CaHgAs (space group No. 12) was studied in DFT-r2SCAN, where its bulk modulus B equals 50 GPa.